formula	case	theory	remark	result
amorphous ternary oxide containing gallium and zinc in a mole ratio of 5 to 1	Ga atom (bonded to 4 O at 1.83 to 1.93 Å), defect-free quenched configuration #8	HSE06 on r2SCAN geometries	such values missed their lab check; a learned potential made the glass; the sign means little, as η is near 1	quadrupole coupling C_Q of ⁷¹Ga 19.1 MHz
amorphous ternary oxide containing gallium and zinc in a mole ratio of 1 to 1	Ga atom (with a share of the trapped electrons; neighbours O at 1.84, 1.97 and 1.98 Å; nearest metal Zn at 2.65 Å; 1.62 Å from the defect) at an O vacancy (charge 0; the missing O was bonded to 1 Ga and 3 Zn; nearest metals Zn at 1.6 Å, Ga at 1.6 Å, Zn at 1.8 Å, Ga at 3.0 Å and Zn at 3.0 Å)	r2SCAN	such values missed their lab check; a learned potential made the glass	quadrupole coupling C_Q of ⁷¹Ga -23.3 MHz; field-gradient asymmetry η 0.58
amorphous oxide with a metal composition of In:Ga:Zn = 3:1:2	Ga atom (bonded to 4 O; 2.84 Å from the defect) at interstitial H (charge -1; as a hydroxyl; nearest metals Ga at 2.3 Å, Zn at 2.6 Å, In at 2.7 Å, Ga at 2.8 Å and In at 2.8 Å)	r2SCAN	such values missed their lab check; a learned potential made the glass; it may ionize in a larger cell; metals trap two of the electrons, and in HSE06 such forms are almost never as stable as charge +1	quadrupole coupling C_Q of ⁷¹Ga 17.8 MHz; field-gradient asymmetry η 0.70
amorphous oxide with a metal composition of In:Ga:Zn = 1:3:2	Ga atom (neighbours O at 1.82, 1.84, 1.87 and 1.89 Å; nearest metal Zn at 2.81 Å; 2.32 Å from the defect) at interstitial H (charge +1; as a hydroxyl; nearest metals Ga at 2.3 Å, Zn at 2.4 Å, Zn at 2.4 Å, Ga at 2.7 Å and Zn at 2.7 Å)	r2SCAN	such values missed their lab check; a learned potential made the glass	quadrupole coupling C_Q of ⁷¹Ga -14.5 MHz; field-gradient asymmetry η 0.79
amorphous ternary oxide containing indium and gallium in a mole ratio of 1 to 5	Ga atom (bonded to 4 O; 3.78 Å from the defect) at an O vacancy holding one H (charge -1; as H on metal; the missing O was bonded to 1 In and 2 Ga; nearest metals Ga at 1.6 Å, In at 1.7 Å, Ga at 2.2 Å, Ga at 3.3 Å and In at 3.4 Å)	r2SCAN	such values missed their lab check; a learned potential made the glass; metals trap two of the electrons, and in HSE06 such forms are almost never as stable as charge +1; includes a lasting rearrangement of the glass	quadrupole coupling C_Q of ⁷¹Ga -19.8 MHz; field-gradient asymmetry η 0.71
a-Ga2O3	Ga atom (bonded to 5 O at 1.81 to 2.02 Å), defect-free quenched configuration #8	r2SCAN	such values missed their lab check; a learned potential made the glass	quadrupole coupling C_Q of ⁷¹Ga -26.4 MHz; field-gradient asymmetry η 0.45
amorphous oxide with a metal composition of In:Ga:Zn = 4:2:3	Ga atom (bonded to 5 O; 3.54 Å from the defect) at an O vacancy holding one H (charge -1; as H on metal; the missing O was bonded to 1 In, 1 Ga and 1 Zn; nearest metals Ga at 1.8 Å, Zn at 2.5 Å, In at 2.6 Å, Zn at 3.0 Å and In at 3.5 Å)	LAK on r2SCAN geometries	such values missed their lab check; a learned potential made the glass; it may ionize in a larger cell; metals trap two of the electrons, and in HSE06 such forms are almost never as stable as charge +1	quadrupole coupling C_Q of ⁷¹Ga 21.8 MHz
amorphous oxide with a metal composition of In:Ga:Zn = 1:4:1	Ga atom (bonded to 4 O; 3.11 Å from the defect) at interstitial H (charge -1; as H on metal; nearest metals Ga at 1.6 Å, Ga at 1.6 Å, Ga at 2.5 Å, Ga at 3.1 Å and Ga at 3.3 Å)	LAK on r2SCAN geometries	such values missed their lab check; a learned potential made the glass; usually not the lowest form at this charge; includes a lasting rearrangement of the glass	quadrupole coupling C_Q of ⁷¹Ga -25.2 MHz